Simulation summary

* elementary step SiF3I* → SiF3* + I* on the Si-terminated ZrSi2(021) surface, axes c < a < b: harmonic transition-state theory on optB88-vdW//rev-vdW-DF2 (remark: the same calculation in rev-vdW-DF2 missed its lab check on barriers; the saddle is mainly another motion than the bond's breaking) log10 of the forward rate constant in s⁻¹ (200 °C) 11.0, log10 of the forward rate constant in s⁻¹ (300 °C) 11.2, log10 of the forward rate constant in s⁻¹ (400 °C) 11.3, log10 of the backward rate constant in s⁻¹ (300 °C, per site at unit coverages) -3.6, log10 of the reaction probability per collision from the gas (300 °C) -1.2
* surface reaction CH2CNH_ads → CH2CN_ads + H_ads on NiSi(010) terminated by both Ni and Si atoms (axis convention b < a < c): harmonic transition-state theory on rev-vdW-DF2 (remark: this method missed its lab check on barriers) log10 of the forward rate constant in s⁻¹ (200 °C) 0.2, log10 of the forward rate constant in s⁻¹ (300 °C) 2.5, log10 of the forward rate constant in s⁻¹ (400 °C) 4.0, log10 of the backward rate constant in s⁻¹ (300 °C, per site at unit coverages) 4.8, log10 of the reaction probability per collision from the gas (300 °C) 0.0
* the reaction N2O* → NO* + N* on Rh(111) precovered with 1.9 (EtCp) per nm², 1.57 nm² cell: harmonic transition-state theory on RPBE//rev-vdW-DF2 (remark: the reactant is unbound in this method, so this means little) log10 of the forward rate constant in s⁻¹ (200 °C) 11.2, log10 of the forward rate constant in s⁻¹ (300 °C) 11.5, log10 of the forward rate constant in s⁻¹ (400 °C) 11.7
* elementary step Ir(C2H4)2* + * → Ir(C2H4)* + C2H4* on Ir(100): harmonic transition-state theory on RPBE//rev-vdW-DF2 (remark: a bond is so stretched that an adsorbate may be little more than its pieces) log10 of the forward rate constant in s⁻¹ (200 °C) 10.6, log10 of the forward rate constant in s⁻¹ (300 °C) 11.0, log10 of the forward rate constant in s⁻¹ (400 °C) 11.2